Calculated properties

The Mössbauer hyperfine parameters of 193Ir in SrMnIrAs2 (I-4m2, no. 119) was studied in r2SCAN, where its quadrupole splitting (Ir) equals 1.37 mm/s, its field gradient Vzz (Ir) equals 8.87 ×10²¹ V/m² and its field gradient's asymmetry (Ir) equals 0.01.